At the PBEsol ΔSCF on r²SCAN geometries level, Li(i)-B(Si) in diamond cubic silicon (Fd-3m) (charge 0, atom: Li with 1 B at 2.20 Å and 9 Si at 2.44 to 2.80 Å, part of the defect) (remark: such values missed their lab check, which had only other elements; one k-point can split like atoms by about 0.3 eV) shows a core-level Li 1s binding-energy shift (relative to interstitial Li at charge +1) of -0.59 eV.
At the HSE06 ΔSCF on r²SCAN geometries level, Li(i)-Zr(Si) in α-quartz silica (P3221) (charge +1, atom: Li with 4 O at 1.97 to 1.99 Å and 1 Si at 2.59 Å, part of the defect) (remark: such values missed their lab check, which had only other elements) shows a core-level Li 1s binding-energy shift (relative to interstitial Li at charge +1) of -0.29 eV.